DFT results

amorphous In-Ga-Zn oxide (In:Ga:Zn = 3:1:1), O atom (bonded to 3 In and 1 Zn; 3.72 Å from the defect) at interstitial H (charge +1; as a hydroxyl; nearest metals In at 2.6 Å, In at 2.6 Å, In at 3.0 Å, Ga at 3.2 Å and In at 3.8 Å); HSE06 on r2SCAN geometries (remark: such values missed their lab check; a learned potential made the glass); ¹⁷O quadrupolar coupling constant C_Q: -2.08 MHz
β-Si3N4(0001) with 6.0 NH2 and 6.0 NH per nm², surface N atom (bonded to 2 H and Si, and to Ga of the adsorbate; donating 2 H bonds to N; 0.1 Å below the adsorbate-free surface's top heavy atom) beside intact adsorbed GaCl3, coverage 0.67 per nm²; HSE06 ΔSCF on r2SCAN+rVV10 geometries (remark: its lab check passed, but had no case like this); N 1s XPS binding energy referred to the vacuum level of the surface before adsorption and calibrated to a single measured peak: 403.12 eV; N 1s BE shift from the substrate signal: 2.68 eV
gaseous AsI3, name: arsenic triiodide; ωB97X-D3(BJ); energy of zero-point vibrations: 0.064 eV
free-standing (112) slab of tetragonal (P42/nmc) Hf0.5Zr0.5O2 with 8 cation layers, 4 H2O adsorbed on each side of the slab per 37 Å² cell, Hf and Zr on alternating planes, indexed to a 3.6 × 3.6 × 5.2 Å bulk cell; r2SCAN+rVV10 (remark: not checked against measurements; it may have no barrier to the lower form; sensitive to the arrangement of H; only metastable; the k-mesh can miss a band edge); ionisation energy I (mean of top and bottom faces): 6.30 eV; mean of the top- and bottom-surface EAs: 1.37 eV; theoretical VBM–CBM gap (counting any surface states): 4.93 eV
Si(001)–HfSiO4 interface, O atom (bonded to 2 Si at 1.64 to 1.66 Å with an angle of 141°; 4.2 Å from the defect's centre; 0.1 Å into the Si from the interface) at a Si dangling bond (backed by three Si) (charge -1; 0.3 Å into the Si from the interface) in a stack; PBEsol ΔSCF on HSE06 geometries (remark: atoms' shifts narrowly missed their lab check; one small model of the interface); O 1s core-level shift relative to the same atom in the defect-free structure: -0.27 eV; initial-state component of the O 1s CLS vs. the same atom in the defect-free cell: -0.27 eV; final-state contribution to the O 1s core-level shift relative to the same atom without the defect: 0.00 eV
H interstitial in a TiN(001)/amorphous HfO2/TiN(001) stack, electrode side of interface 1, 3.2 Å from the interface, 8.6×10¹³ /cm²; LAK (remark: one site in one model); Bader charge of the H atom: -0.42 e
low-density a-InGaZnO4 model with ρ = 4.75 g·cm⁻³, O atom (neighbours Ga at 1.79 Å (which has 4 O), Zn at 1.90 Å (4 O), Zn at 1.92 Å (4 O)), non-defective cell, melt-quench realization 4, spectrum broadened by 1 eV, photon energies calibrated using the experimental ZnO peak; r2SCAN with a full core hole (remark: not checked against measurements; a learned potential made the glass); σ_peak (O K-edge absorption, 1st of 3 peaks): 0.90 Mb; O K-edge XANES peak height (absolute cross section, 2nd of 3 peaks): 0.94 Mb; absolute height of the 3rd of 3 oxygen K-edge absorption peaks: 0.69 Mb
wurtzite Al0.75Sc0.25N with Hf on 2.08% of the cation sites and C on 2.08% of the anion sites, zero pressure, one Al35Sc12HfCN47 SQS; r2SCAN+rVV10; ECN(N): 3.8; d_mean(N), bond length: 1.936 Å; ECN(C): 3.9; d_mean(C), bond length: 1.984 Å
wurtzite AlN with Zr on 18.8% of the cation sites and compensating vacancies on 6.25% of the cation sites, stress-free, one quasi-random Al36Zr9N48 cell; r2SCAN+rVV10; mean qB(Al): 2.50 e; mean qB(Zr): 2.32 e; mean qB(N): -2.31 e
a-In-Ga-O (cation ratio In:Ga = 1:5), Ga atom (neighbours O at 1.81, 1.85, 1.85 and 1.94 Å; H at 2.18 Å; nearest metal Ga at 2.73 Å; 2.18 Å from the defect) at interstitial H (charge 0; as H on metal; nearest metals Ga at 2.2 Å, Ga at 2.9 Å, In at 3.1 Å, Ga at 3.3 Å and Ga at 3.3 Å); LAK on r2SCAN geometries (remark: a learned potential made the glass; the structure isn't a minimum in HSE06; this form is never the stable one in HSE06); s-projected atomic spin population (PAW sphere): -0.007 electrons; p-orbital spin population in the atom's PAW sphere: -0.002 electrons; d-orbital spin population in the atom's PAW sphere: 0.013 electrons
a Ge dangling bond (backed by three Ge) near the interface of HfO2 on Ge(001), 0.7 Å into the Ge from interface 2, the lower (001) face of Ge against HfO2, total charge +1, reaction: Ge-H + H on an anion → bare Ge + H2; DFT (r2SCAN) (remark: one path at one site in one model; the end was held apart, and is no minimum; the H2 is bound to the site; a doubtful saddle; no saddle lies above both ends; only H's modes are counted; not checked against measurements); zero-point vibrational energy (ZPVE) correction to the forward barrier height, with H: -0.144 eV; forward-barrier shift from zero-point motion with deuterium: -0.102 eV; zero-point correction to the reverse barrier with hydrogen: 0.000 eV; zero-point vibrational energy correction to the reverse activation barrier, deuterium isotope: 0.000 eV; zero-point energy contribution to ΔE of reaction, with hydrogen: -0.144 eV; ΔE_ZPE (reaction, D): -0.102 eV
Si(nPr)Cl3 adsorbed on Si(100)-(2×1), with one OH and one H on each dimer, and every OH on the same side of the row, coverage 0.85 × 10¹⁴ cm⁻², molecular state; r2SCAN+rVV10 (remark: not checked against measurements); E_slab+ads − E_slab − E_ads,free: -0.51 eV
fluorine-doped silicate glass (SiOF) with 7 at% F (Si36F8O68 supercell), reaction Si-F + HF → Si-F + HF of one molecule with one Si-F bond, at one 1.58 Å bond picked for a low transition state, with the attacked Si bonded to F at 1.58, O at 1.60, O at 1.61 and O at 1.61 Å, and the leaving F to Si at 1.58 Å, the 1st of 2 such; transition-state theory on r2SCAN+rVV10 (remark: not checked against measurements; the glass is a bond-switching model; may be several orders of magnitude too high; no tunnelling or back reaction); log10 of the first-order rate constant in s⁻¹ at 25 °C for a molecule adjacent to the bond: -10.7; decadic logarithm of the rate in s⁻¹, normalised per bond, with the dissolved molecules in equilibrium with 1 bar of gas at 25 °C: -10.9
Mo(110) (clean surface), reaction Hf(NMe2)4 → C8H23HfN4* + H* (by C-H scission; Hf(NMe2)4 = tetrakis(dimethylamido)hafnium) at a full inhibitor layer of butanal (bound by butanal → C4H7O* + ½ H2; 5.9 per nm²), less one molecule per cell,, 1.54 nm² surface unit cell, gas-phase pressure of 10 Pa; transition-state theory on optB88-vdW//r2SCAN+rVV10 (remark: not checked against measurements; a product has no bond to the surface, and might desorb; assumes that the H is carried off; with estimated vibrations); log10 of the site-normalised net rate (s⁻¹) at 150 °C, parallel reactions not considered: -19.8; log10 of the site-normalised net rate (s⁻¹) at 250 °C, parallel reactions not considered: -17.2; log10 of the site-normalised net rate (s⁻¹) at 350 °C, parallel reactions not considered: -15.4
amorphous In-Ga-Zn-O (In:Ga:Zn = 1:3:2), Ga atom (bonded to 4 O; 3.03 Å from the defect) at an O vacancy holding one H (charge +1; as H on metal; the missing O was bonded to 1 In, 1 Ga and 1 Zn; nearest metals Zn at 1.7 Å, Ga at 2.0 Å, In at 2.6 Å, Ga at 3.1 Å and Ga at 3.2 Å); HSE06 on r2SCAN geometries (remark: such values missed their lab check; a learned potential made the glass); ⁷¹Ga C_Q: 22.2 MHz
B4C (Cm), P on C's site, on the 2a site with 6 B neighbours at a mean 1.74 Å; DD-RSH-CAM (remark: a charge may not be stable; this method missed its lab check); lowest stable net charge: -3 e
gas-phase reaction Ru(acac)2(cod) + H2 → RuH(acac)(cod) + Hacac, acac: acetylacetonato, cod: 1,5-cyclooctadiene; PBE0-D3(BJ)//ωB97M-V (remark: not checked against measurements; oxidative addition wasn't searched); apparent enthalpy barrier of the single step at 298 K, relative to infinitely separated reactants: 76.5 kJ/mol
polar Pca2₁ phase of Hf0.5Zr0.5O2 with 12.5 cat.% Ga and 12.5 cat.% Ta, 0 GPa, one Hf12Zr12Ga4Ta4O64 quasirandom supercell, spatially uniform +P to −P switching, cross-plane oxygen motion through Pbcm; r2SCAN+rVV10; average displacement of the anions with respect to the cations: 0.814 Å; Z* of an anion averaged over its travel: -2.03 e
gas-phase reaction Al(EtCp)(CH3)2 → Al(cyclo[C(CH2CH2)CHCHCHCH])(CH3) + CH4; transition-state theory on CCSD(T)//PBE0-D3(BJ) with Lindemann falloff (remark: the same calculation in ωB97M-V missed its lab check on main-group rates); log10 k(T, p) in s⁻¹ for T = 300 °C, p = 100 Pa, bath gas N2: -7.3
(Mg, Zr)-codoped wurtzite AlN (12.5% and 12.5% of cation sites, respectively) with alternating doped and undoped basal planes, no applied stress or strain, modeled with an Al36Mg6Zr6N48 cell; r2SCAN+rVV10; longitudinal acoustic velocity along c (open circuit): 9.42 km s⁻¹
CH2C(CH)OH* → CH2C(CH)O* + H* on Ru(10-15); rev-vdW-DF2 (remark: this method missed its lab check); reaction barrier measured from the adsorbed reactant: 0.39 eV
gaseous SiEtF2⁻, singlet, anion of: ethyldifluorosilicon; ωB97X-D3(BJ); Hirshfeld charge q(Si): -0.09 e; Hirshfeld charge of the ethyl ligand: -0.32 e; Hirshfeld charge per F atom: -0.29 e
amorphous In-Ga-Zn-O (In:Ga:Zn = 1:1:2), Zn atom (bonded to 4 O at 1.90 to 2.05 Å), quenched structure 3, no defects; r2SCAN with semicore states (remark: such values missed their lab check; a learned potential made the glass); ⁶⁷Zn quadrupolar coupling constant C_Q: -18.8 MHz
O1 Zn1, (N_O–N_O) defect complex, spin-1/2 center with charge -1, near-Cs symmetry; r2SCAN on HSE06 geometries; combined contribution of all nitrogen atoms to the net spin magnetisation: 0.72 electrons; combined contribution of all oxygen atoms to the net spin magnetisation: 0.11 electrons; combined contribution of all zinc atoms to the net spin magnetisation: 0.17 electrons
isolated neutral Cu–Ba diatomic system, lowest electronic state identified; scalar-relativistic r2SCAN; HOMO energy at 0.3 Å: -2.68 eV; HOMO energy at 0.35 Å: -2.76 eV; HOMO energy at 0.4 Å: -2.13 eV; HOMO energy at 0.45 Å: -3.29 eV; HOMO energy at 0.5 Å: -3.28 eV; HOMO energy at 0.6 Å: -2.66 eV
gas-phase reaction RuBr4 → RuBr3 + Br; ωB97M(2)//PBE0-D3(BJ) (remark: not checked against measurements); enthalpy of bond dissociation at 298 K: 223.6 kJ/mol
Ti(CH3NCH2)(N(CH3)2)Cl2 at the N/Ti-terminated TiN(100) surface; rev-vdW-DF2; net charge of the adsorbed species by Bader analysis: -0.93 e; adsorption-induced work function shift Δφ for a surface area of 1.07 nm² per adsorbate: 0.54 eV; highest harmonic wavenumber of the adsorbate: 3061 cm-1
alpha-As2Te3 (C2/m), N_Te, 4i lattice site, nearest-neighbour shell of 3 As atoms, mean separation 2.80 Å; DD-RSH-CAM (remark: this charge state isn't settled); nearest-neighbor N-As distance (charge state -1): 1.90 Å; distance of the N atom from the lattice site, charge -1: 1.08 Å
hexagonal C1 Si1 (P63mc), 4H phase, isotropic in-plane tensile strain in (0001), relaxed along the plane normal; HSE06 on r2SCAN geometries (remark: on a coarse k-mesh that may miss the band edges); band gap at the r2SCAN maximum stress: 1.02 eV
methyl-terminated amorphous SiO2 with residual OH (2.8 Si-CH3 and 1.4 OH per nm²), a model of SiOCH, inhibitor layer of methoxytrimethylsilane (bound by SiMe3(OMe) + H* → SiC3H9* + CH4O), 1.45 nm² surface unit cell; optB88-vdW//r2SCAN+rVV10 (remark: r2SCAN+rVV10 missed its lab check on layers' densities and losses; another form might fill its gaps; one patch of a glass that a learned potential made; the slab may have a lower form; this layer may not form); stepwise reaction energy per added molecule for a coverage increase from 0 to 0.7 molecules/nm²: -0.56 eV; stepwise reaction energy per added molecule for a coverage increase from 0.7 to 1.4 molecules/nm²: 0.69 eV
gas-phase dissociative ionization e⁻ + InMe3(CO) → InMe2(CO)⁺ + CH3 + 2 e⁻; PBE0-D3(BJ)//ωB97X-D3(BJ) (remark: not checked against measurements); thermochemical onset at 0 K: 8.21 eV
an extra Sc atom in hydrogenated amorphous silicon carbonitride (SiCN:H) with 39% H, charge 0, mean over cells' lowest sites; DD-PBE0 on r2SCAN geometries (remark: not checked against measurements; the glass is a bond-switching model); solution energy with a gas-phase Sc atom as reference: -3.56 eV